Calculated properties

compound & symmetry & case & method & remark & theoretical E_gap [eV] & lab value \\
\hline
orthorhombic ordered Ga0.5Al0.5BSb2 & Amm2, no. 38 & - & HSE06 hybrid DFT & - & 0.56 & - \\
cubic TaCo2Al & Fm-3m, no. 225 & -2.25% biaxial strain in the (001) plane & M06-SX & - & 0.00 & - \\
cubic ordered CsSr0.5Ca0.5I3 & Fm-3m, no. 225 & - & DFT-LDA & - & 3.35 & - \\
thortveitite-type Sc2Si2O7 & - & -1.2% biaxial strain in the (001) plane & HSE06 hybrid DFT & - & 6.45 & - \\
rhombohedral Bi & R-3m, no. 166 & -0.8% biaxial strain in the (11-20) plane & DFT (PBEsol) & - & 0.00 & unstrained Bi (R-3m): smallest direct gap 0.01 eV (0 K, L-point gap of a semimetal, indirect band overlap) \\
tetragonal NaAlSe2 & I-42d, no. 122 & - & HSE06 hybrid DFT & - & 3.68 & - \\
monoclinic Cu2HgSnSe3Te & Cm, no. 8 & -1.5% biaxial strain in the (010) plane, other dimensions held & HSE06 hybrid DFT & doubtful & 0.39 & - \\
B4PAsSb2 & I-42m & - & HSE06 hybrid DFT & - & 1.32 & - \\
monoclinic ordered Ga0.4Al0.6As & Cm, no. 8 & at 1 GPa & HSE06 hybrid DFT & - & 2.04 & - \\
orthorhombic ordered In0.25Al0.75Sb & Pmm2, no. 25 & +1.6% uniaxial strain along [100] & PBE0 & - & 2.04 & - \\
TaTiZn4 & Pmmm & on the lattice of ZrTiZn4 & HSE03 & - & 0.00 & - \\
Pd4AuIn & C2/m & - & HSE06 hybrid DFT & - & 0.00 & - \\